compound & system & functional & remark & mean Born effective charge of In along a [e] & mean Born effective charge of In along b [e] & mean Born effective charge of In along c [e] & mean Born effective charge of O along a [e] & mean Born effective charge of O along b [e] & mean Born effective charge of O along c [e] \\
\hline
perovskite SrZrO$_3$ with 1 In substituting for Zr and 1 H interstitial per 8 formula units & lowest arrangement found, stress-free, space group P1, pseudocubic axes a ≤ b ≤ c & PBEsol on r²SCAN+rVV10 geometries & not checked against measurements & 3.73 & 3.78 & 3.43 & -2.72 & -2.71 & -2.67 \\